Calculations on CsNaMoCl6 (space group P312) (-1.2% biaxial strain in the (0001) plane) with DFT-LDA yield a density of states within about 0.2 eV of the Fermi level of 0.813 states/eV per atom, a spin polarisation near the Fermi level of 100 % and a largest spin moment on one atom of 1.820 μB.

Calculations on TaNi5 (space group Cmmm) (-2.25% equibiaxial strain in (001)) with EAM (force field) yield a lowest optical phonon at the zone centre (negative if imaginary) of 142.6 cm⁻¹.

With r2SCAN+D3(BJ), we obtain for ordered ZrS1.5Te0.5 (space group P3m1) a formation energy of -1.7 eV per atom.

Calculations on SnGe8Pb3 (space group Pmm2) with r2SCAN+SOC yield a density of states within about 0.4 eV of the Fermi level of 0.144 states/eV per atom.

Calculations on Sc2TiZn6 (space group P6/mmm) with GGA-PBEsol yield a bulk modulus of 96 GPa.

Calculations on Cd2ScPd2 (space group C2/m) with r²SCAN yield a density of states within about 0.2 eV of the Fermi level of 0.446 states/eV per atom.

With PET-OMat-S (machine-learned potential), we obtain for Lu2ZrRh (space group P4/mmm) an elastic constant C44 of 43.69 GPa, a Poisson's ratio (Hill average) of 0.314, a longitudinal speed of sound in a polycrystal of 3.588 km/s, a transverse speed of sound in a polycrystal of 1.868 km/s and an elastic Debye temperature of 220.4 K.

Calculations on LiTaN2 (space group I-42d) with PET-MAD-S 1.6+D3(BJ) (machine-learned potential) (remark: without LO-TO splitting) yield a highest zone-center phonon frequency of 883 cm⁻¹.

With MACE-MPA-0 (machine-learned potential), we obtain for Si5C (space group P3m1) (at 2 GPa) a volume of 17 Å³ per atom.

With GGA-PBEsol, we obtain for Cs2ThCl5I (space group I4mm) a volume of 37 Å³ per atom.

Calculations on Be2Cd2HgTe5 (space group R3m) with TASK yield a hole mass (harmonic mean over directions) of 0.289 m_e.

Calculations on PtAu2Zn3 (space group P4/mmm) (lattice parameters set to NiAu2Zn3 values) with r²SCAN yield a mean distance to the nearest neighbour of 2.636 Å and a mean distance from the Pt site to its 8 nearest neighbours of 2.598 Å.

With DFT-LDA, we obtain for YHfNi (space group P4/nmm) a density of states within about 0.2 eV of the Fermi level of 0.960 states/eV per atom.

Calculations on ordered Ga0.2In0.8As0.6P0.4 (space group R3m) (under an applied pressure of 1 GPa) with r²SCAN yield a calculated smallest direct gap of 0.243 eV.

Calculations on SrAg3Ga2 (space group P6/mmm) with r²SCAN yield a resistivity times mean free path, ρλ (along c) of 10.89 10⁻¹⁶ Ω m².

Calculations on Cu2ZnTiS2Se2 (space group Fmm2) with B3LYP yield a calculated smallest direct gap of 1.919 eV.

Calculations on In2CuGa3O6 (space group C2/m) (+1.5% biaxial strain in the (001) plane) with r²SCAN yield a longest distance from O to its first shell of neighbours of 2.229 Å and a strain normal to the (001) plane of -0.548 %.

Calculations on Ca4Zn (space group I4/mmm) with vdW-DF3-opt1 yield a density of states within about 0.4 eV of the Fermi level of 1.016 states/eV per atom.

With GGA-PBEsol, we obtain for Na3LiSr2O4 (space group Cm) (+1% biaxial strain in the (100) plane) a lowest optical phonon at the zone centre (negative if imaginary) of 92.04 cm⁻¹, a mean electronic relative permittivity of 3.430 and a long-wavelength refractive index (mean over directions) of 1.852.

Calculations on Al4SiC4 (space group P63mc) (uniaxial [1-100] strain of +1%) with GGA-PBEsol (remark: without LO-TO splitting) yield a highest zone-center phonon frequency of 889 cm⁻¹.

With HSE, we obtain for SrMgAu2Zn2 (space group P-3m1) a bulk modulus of 59 GPa.

With HSE, we obtain for Ti6CuSn2 (space group P-62m) a density of states within about 0.2 eV of the Fermi level of 0.699 states/eV per atom.

With HSE06+D3, we obtain for BiSbTe2Br2 (space group Pm) (on the lattice of BiSbTe2I2) a lowest optical phonon at the zone centre (negative if imaginary) of 42.42 cm⁻¹.

Calculations on ordered Ba0.5Sr0.5CuP (space group P-3m1) with r2SCAN+D4+SOC yield a calculated band gap of 0.0 eV.